Calculated properties

Crystal	Space group	Case	Method	Remark	Surface energy per unit area [J m-2]
rutile VO2	P42/mnm	(100) surface, 4.5 Å film	r2SCAN	doubtful: it includes the strain energy of another functional's geometry	1.04
Al₃Ag	C2/m	(001) slab, 5.0 Å thick film	EAM (force field)	-	1.07
HfMoN2	P-6m2	(11-20) surface, 4.5 Å film	SevenNet-l3i5 (machine-learned potential)	-	1.62
tetragonal silicon disulfide	-	(110) slab, 7.6 Å thick film	TPSS	doubtful: it includes the strain energy of another functional's geometry	0.54
ZnSiN₂ (zinc silicon nitride)	P3m1	(112̄0) slab, 4.6 Å thick film	r²SCAN+D3(BJ)	-	1.77
antifluorite magnesium stannide	-	(111) slab, 15.6 Å thick film	r2SCAN	doubtful: it includes the strain energy of another functional's geometry	0.52
MnP-type zirconium monotelluride	-	(001) slab, 3.5 Å thick film	PET-OMat-S (machine-learned potential)	-	0.94
D024 TiPd3	P63/mmc	(0001) surface, 6.8 Å film	MEAM (force field)	-	2.02